{"formula": "monoclinic Ga4Al2AsP5", "sg": "Cm", "xc": "HISS", "remark": "doubtful: it includes the strain energy of another functional's geometry", "alloy formation enthalpy from the Cmc21 parent compounds Ga2AlP3 and Ga2AlAs3 [meV per atom]": 6.094}